DFT results

- Bi<sub>2</sub>SnPd<sub>6</sub> in Cm, #8, Al atom occupying a Sn lattice site, 1 out of 4: PBEsol+DMFT long-time d-shell moment in the paramagnet (maximum over sites) 0.018 μB, largest equal-time local magnetic moment of any d shell 0.699 μB
- ordered MoSe<sub>0.5</sub>S<sub>1.5</sub> in Pm, #6, freestanding sheet, 3L: GW (G0W0 from PBEsol) computed lowest direct bandgap 1.670 eV
- Cd2Hg3Zn3S8 in P-4, Ga substituting for Cd (site 1 of 2), 1 in 4: HSE computed largest E<sub>g</sub> near the Fermi energy 1.595 eV, computed HOMO-LUMO energy gap ΔE<sub>HL</sub> 0.000 eV
- CuCaAs in I4<sub>1</sub>md, #109, neutral Cu-on-As antisite defect, 30-atom supercell, elemental reference states: SOGGA (remark: doubtful: it includes the strain energy of another functional's geometry) formation energy E<sub>f</sub> 2.6 eV
- Cd<sub>7</sub>SSe<sub>2</sub>Te<sub>4</sub> in Cm, #8, Hg atom occupying a Cd lattice site (site 4 of 7), 1 out of 14: PET-OMat-S (machine-learned potential) energy of substitution 0.9 eV
- ordered Hf<sub>0.2</sub>Zr<sub>0.6</sub>Ti<sub>0.2</sub>N in I4mm, #107, O atom occupying a N lattice site (next to 4 Hf and 2 Zr), 1 out of 25: SevenNet-0 (machine-learned potential) energy of substitution -1.3 eV
- KC<sub>2</sub>N<sub>2</sub>I in C2/m, #12, B atom occupying a C lattice site, 1 out of 8: r2SCAN+D4 total spin moment per cell 1 μB, maximum local spin moment 0.333 μB
- Ag5Sn in C2/m: TPSS ΔH<sub>f</sub> 0.0 eV atom⁻¹
- Cu<sub>2</sub>YLiP<sub>2</sub>(10-10) in P-3m1, #164, 3.4 Å thick film: HISS (remark: doubtful: it includes the strain energy of another functional's geometry) surface energy γ 1.5 J/m^2
- AlB2-type YB<sub>2</sub>: LDA density of states within about 0.4 eV of the Fermi energy 0.365 states/eV per atom
- Zr3Pd5 in P4/mmm, (110) surface, 12.2 Å film: r²SCAN surface energy γ 1.5 J/m^2
- V<sub>7</sub>Ti<sub>6</sub> in R-3m, #166: HSE density of states within about 0.4 eV of the Fermi energy 1.401 states/eV per atom
- Ni<sub>5</sub>Pd<sub>3</sub>Ge<sub>4</sub> in Pm, #6, Pt atom occupying a Pd lattice site (site 1 of 3), 1 out of 6: r²SCAN a-axis length 5.079 Å, cell length b 3.686 Å, c 8.354 Å, doped-site bond distance d<sub>avg</sub>, averaged over the 13 nearest neighbours 2.795 Å, relative change in mean atomic volume 0.005 %
- ZnCo<sub>3</sub>(10-10) in R-3m, #166, 5.8 Å thick film: GGA-PBEsol magnetic moment 1.2 μB per atom
- VAgF<sub>6</sub> in R-3, #148, neutral vanadium vacancy, 32-atom supercell, elemental reference states: r2SCAN+D3(BJ)-ATM formation energy E<sub>f</sub> 16.0 eV
- RaCd2P2 in P-3m1: GGA-PBEsol (remark: without LO-TO splitting) highest-frequency Γ mode without LO–TO splitting 258 cm^-1
- Zr<sub>5</sub>Sb<sub>3</sub>P in P6<sub>3</sub>/mcm, #193, neutral Sb vacancy, supercell of 36 atoms: LDA density of states within about 0.4 eV of the Fermi energy 0.597 states/eV per atom
- Ni<sub>4</sub>SrO<sub>8</sub> in R-3m, #166: r²SCAN a-axis length 5.663 Å, c 17.86 Å
- W, Pt on a lattice site, 1 out of 32: HSE (remark: doubtful) energy of substitution 1.0 eV
- CuAuRb<sub>2</sub>Te<sub>2</sub>, (100) slab, slab thickness of about 8 Å, indexed in the ordered cell, Rb atoms nearest the surface replaced with Cs: HSE ionization energy 3.7 eV
- AgNaF<sub>2</sub> in P6<sub>3</sub>/mmc, #194: DD-r2SCANH computed largest E<sub>g</sub> near the Fermi energy 5.471 eV, computed HOMO-LUMO energy gap ΔE<sub>HL</sub> 5.471 eV
- InZr<sub>3</sub>C in Cmcm, #63, Ga atom occupying an In lattice site, 1 out of 6: r2SCAN+SOC energy of substitution -0.3 eV
- Al<sub>3</sub>ZnPt<sub>4</sub> in I4/mmm, #139: PET-MAD-S 1.6 (machine-learned potential) single-crystal elastic constant C44 78.00 GPa, Voigt-Reuss-Hill Poisson ratio ν<sub>VRH</sub> 0.343, longitudinal sound velocity v<sub>l</sub> (polycrystalline) 4.328 km/s, speed of sound (shear waves, polycrystal) 2.113 km/s, θ<sub>D</sub>^el 290.6 K
- Pt<sub>2</sub>GeSi<sub>2</sub>(010) in P2<sub>1</sub>/m, #11, 5.4 Å thick film: r²SCAN work function 4.7 eV